* BrClF₂Rb₄ in P4/m: SevenNet-0 (machine-learned potential) V/N 30.6 Å³ per atom